orthorhombic Cs2KInBi2 (space group Ibam)
functional: r2SCAN+rVV10
closest In–Bi contact distance: 3.01 Å
closest K–Bi contact distance: 3.52 Å
closest Cs–Bi contact distance: 3.84 Å

monoclinic InGa3Al (space group C2/m)
functional: r²SCAN
closest Ga–Al contact distance: 2.60 Å
Ga–Ga nearest-neighbor distance: 2.68 Å
closest In–Ga contact distance: 2.95 Å

rhombohedral Mg3Zn7Ga2 (space group R-3m)
functional: r²SCAN
Zn–Zn nearest-neighbor distance: 2.54 Å
closest Zn–Ga contact distance: 2.64 Å
closest Mg–Zn contact distance: 2.96 Å
closest Mg–Ga contact distance: 3.01 Å

LaNi2Zn2 (space group I4/mmm)
functional: r²SCAN
Ni–Ni nearest-neighbor distance: 2.40 Å
closest Ni–Zn contact distance: 2.48 Å
closest La–Ni contact distance: 3.06 Å

orthorhombic K4Zn2SnSi (space group Amm2)
functional: r²SCAN
closest Zn–Si contact distance: 2.34 Å
closest Zn–Sn contact distance: 2.59 Å
K–K nearest-neighbor distance: 3.49 Å
closest K–Si contact distance: 3.59 Å

orthorhombic ZrI2Br (space group Cmcm)
functional: r2SCAN+rVV10
closest Zr–Br contact distance: 2.70 Å
closest Zr–I contact distance: 2.91 Å

monoclinic Ba6PdAg2N (space group P21/c)
functional: r²SCAN
closest Ba–N contact distance: 2.75 Å
closest Ba–Pd contact distance: 3.15 Å
closest Ba–Ag contact distance: 3.43 Å

monoclinic AlH7B2P2O13 (space group C2/c)
functional: r²SCAN
closest H–O contact distance: 0.96 Å
closest B–O contact distance: 1.45 Å
closest P–O contact distance: 1.51 Å
closest Al–O contact distance: 1.85 Å

tetragonal Sc2MgNi3 (space group P4/mmm)
functional: r²SCAN
closest Mg–Ni contact distance: 2.68 Å
closest Sc–Ni contact distance: 2.68 Å

rhombohedral SrAu2Ga (space group R-3m)
functional: r²SCAN
closest Au–Ga contact distance: 2.68 Å
closest Sr–Au contact distance: 3.32 Å

orthorhombic Sc6Rh5Ir (space group Cmmm)
functional: r²SCAN
closest Sc–Ir contact distance: 2.78 Å
closest Sc–Rh contact distance: 2.78 Å

hexagonal Y3Mg3RhPtCu (space group P-6)
functional: r²SCAN
closest Mg–Cu contact distance: 2.68 Å
closest Mg–Pt contact distance: 2.86 Å
closest Mg–Rh contact distance: 2.87 Å
closest Y–Rh contact distance: 2.95 Å

Ba2SrCa (space group Pmmm)
functional: r²SCAN
Ba–Ba nearest-neighbor distance: 4.17 Å
closest Sr–Ca contact distance: 4.17 Å

tetragonal Cs2LiAuCl6 (space group I4/mmm)
functional: r2SCAN+rVV10
closest Li–Cl contact distance: 2.25 Å
closest Au–Cl contact distance: 2.31 Å
closest Cs–Cl contact distance: 3.61 Å

Nb2Mn12P7 (space group P-6)
functional: r²SCAN
closest Mn–P contact distance: 2.28 Å
closest Nb–P contact distance: 2.70 Å

Y2ScSbO7 (space group Imma)
functional: r²SCAN
closest Sb–O contact distance: 1.96 Å
closest Sc–O contact distance: 2.09 Å
closest Y–O contact distance: 2.20 Å

YRuF6 (space group C2/m)
functional: r²SCAN
closest Ru–F contact distance: 1.97 Å
closest Y–F contact distance: 2.15 Å

Cs3TeO4Cl (space group P-43m)
functional: r2SCAN+rVV10
closest Te–O contact distance: 1.83 Å
closest Cs–Cl contact distance: 3.21 Å

tetragonal La2Cu3ZnSn4 (space group P-4m2)
functional: r²SCAN
closest Cu–Sn contact distance: 2.54 Å
closest Zn–Sn contact distance: 2.67 Å
closest La–Sn contact distance: 3.40 Å

Cs3Pm2HoS6 (space group C2/m)
functional: r2SCAN+rVV10
closest Ho–S contact distance: 2.76 Å
closest Pm–S contact distance: 2.84 Å
closest Cs–S contact distance: 3.46 Å

monoclinic BiAuOS (space group P21)
functional: r²SCAN
closest Bi–O contact distance: 2.21 Å
closest Au–S contact distance: 2.29 Å

hexagonal VMnSi (space group P-62m)
functional: r²SCAN
closest Mn–Si contact distance: 2.32 Å
closest V–Si contact distance: 2.53 Å

KPbMn2Br8 (space group P-3)
functional: r2SCAN+U+rVV10
closest Mn–Br contact distance: 2.43 Å
closest Pb–Br contact distance: 2.89 Å
closest K–Br contact distance: 3.83 Å

monoclinic La4Br5Cl (space group C2/m)
functional: r2SCAN+rVV10
closest La–Cl contact distance: 2.82 Å
closest La–Br contact distance: 3.02 Å